Calculated properties

[r2SCAN+SOC] NbTiFe in Imma, orthorhombic (remark: doubtful): net spin moment = 0.37 μB per atom
[DFT-PBEsol] WFe3Si2 in P4/mmm, +1.5% uniaxial strain along [100], other dimensions held: lowest optical phonon frequency at Γ (imaginary shown as negative) = 122.4 cm-1